Computed values

r2SCAN run on single-layer Al2Se3 with an α-In2Se3-type structure, in a form with sixfold metals and the middle anion off-centre, on its own relaxed lattice (remark: not checked against measurements) finished: ΔE relative to the polar phase = 126.32 meV per 5-atom cell
r2SCAN run on single-layer Ga2Te3 with an α-In2Se3-type structure, in a form with both metals fourfold, on the polar form's lattice (remark: not checked against measurements; the gap closes away from the polar form, so it's sensitive to the k-mesh; the polar form is unstable) finished: ΔE relative to the polar phase = -133.99 meV per 5-atom cell
r2SCAN+rVV10 run on an α-In2Se3-type monolayer of AlGaSe2Te (Se-Al-Te-Ga-Se from the bottom), the polar form is the one with its fourfold metal below, in a form with the polarity reversed, on its own relaxed lattice (remark: not checked against measurements; rough, as the gap is nearly or fully closed; the gap closes away from the polar form, so it's sensitive to the k-mesh; the polar form is unstable) finished: ΔE relative to the polar phase = -356.33 meV per 5-atom cell
LDA run on single-layer Al2O3 with an α-In2Se3-type structure, in a form that is polar, but stacked as AbBaC, on the polar form's lattice (remark: not checked against measurements) finished: ΔE relative to the polar phase = 6.89 meV per 5-atom cell
LDA run on an α-In2Se3-type monolayer of In2Se3, at +1% biaxial strain, in a form with sixfold metals and the middle anion off-centre, on the polar form's lattice (remark: not checked against measurements) finished: ΔE relative to the polar phase = 7.87 meV per 5-atom cell
r2SCAN+rVV10 run on 1L In2SSe2 (α-In2Se3 prototype, bottom→top S-In-Se-In-Se), the polar form is the one with its fourfold metal below, in a form that is polar, but stacked as AbBaC, on the polar form's lattice (remark: not checked against measurements) finished: ΔE relative to the polar phase = 3.59 meV per 5-atom cell
r2SCAN+rVV10 run on α-In2Se3-type GaInS3 QL, atomic order S-Ga-S-In-S (bottom first), the polar form is the one with its fourfold metal below, lowest form kept from a search in a 1×1 cell, on the polar form's lattice, space group P3m1 (remark: not checked against measurements; only roughly relaxed, and may have returned to the polar or another known form) finished: ΔE relative to the polar phase = 3.00 meV per 5-atom cell, magnitude of ΔV across it = 1.72 V, out-of-plane distance Δz between the two surface atomic planes = 6.09 Å
PBEsol run on an α-In2Se3-type monolayer of GaInTe3 (Te-Ga-Te-In-Te from the bottom), the polar form is the one with its fourfold metal below, in a form with sixfold metals and the middle anion centred (AbCaB), on its own relaxed lattice (remark: not checked against measurements; the gap closes away from the polar form, so it's sensitive to the k-mesh) finished: ΔE relative to the polar phase = 233.72 meV per 5-atom cell
r2SCAN+rVV10 run on single-layer Al2Te3 with an α-In2Se3-type structure, in a form that is polar, but stacked as AbBaC, on the polar form's lattice (remark: not checked against measurements) finished: ΔE relative to the polar phase = 2.84 meV per 5-atom cell
PBEsol run on GaInSSe2 in a single α-In2Se3-type layer with bottom-up stacking Se, Ga, S, In, Se, the polar form is the one with its fourfold metal below, in a form that is polar, but stacked as AbBaC, on the polar form's lattice (remark: not checked against measurements) finished: ΔE relative to the polar phase = 11.51 meV per 5-atom cell
LDA run on an α-In2Se3-type monolayer of Al2SeTe2 (Te-Al-Se-Al-Te from the bottom), in a form with sixfold metals and the middle anion off-centre, on the polar form's lattice (remark: not checked against measurements; the gap closes away from the polar form, so it's sensitive to the k-mesh) finished: ΔE relative to the polar phase = 164.23 meV per 5-atom cell
HSE06 on r2SCAN+rVV10 geometries run on an α-In2Se3-type monolayer of Al2S2Se (S-Al-Se-Al-S from the bottom), in a form with sixfold metals and the middle anion centred (AbCaB), on the polar form's lattice (remark: not checked against measurements) finished: ΔE relative to the polar phase = 109.77 meV per 5-atom cell